Simulation summary

compound; space group; functional; result
B2 CuPd; -; r2SCAN; "electron-phonon coupling strength λ 0.096; electron MFP at 300 K 34.94 nm"
Mo3Ti; P4/mmm, tetragonal; PBEsol; "elastic stiffness c13 147.4 GPa; elastic stiffness c33 368.9 GPa; elastic stiffness c44 76.25 GPa; free-carrier plasma energy averaged over all directions 7.418 eV; free-carrier plasma energy in the ab plane 7.618 eV; c-axis Drude plasma frequency 7.000 eV"